| Compound | Symmetry | Method | Enthalpy of formation [eV atom⁻¹] |
|---|---|---|---|
| Mg3Al3N5 | No. 160 | HSE06 hybrid DFT | -1.06 |
| RbNaMn2P2 | No. 129 | r2SCAN+rVV10 | -0.68 |
| TiN2O6 | No. 4 | r2SCAN+U+rVV10 | -1.13 |
| Sc3Si | No. 63 | r2SCAN meta-GGA | -0.49 |
| Zr3TaTc4C4 | No. 28 | r2SCAN meta-GGA | -0.58 |
| Cu3ScO3 | No. 17 | r2SCAN meta-GGA | -1.63 |
| Li2BiIO5 | No. 143 | r2SCAN meta-GGA | -1.16 |
| Ru3P4 | No. 12 | r2SCAN+rVV10 | -0.60 |